Compound & Symmetry & System & Theory & Remark & Result \\
\hline
Al3 Cu2 (0001) surface & P-3m1 & 20.2 Å film & revPBE & - & density of states within about 0.2 eV of the Fermi level 0.310 states/eV per atom \\
B2 C4 Sc1 Zr3 & Amm2 & - & DFT (LDA) & doubtful: it includes the strain energy of another functional's geometry & formation energy -0.7 eV/atom \\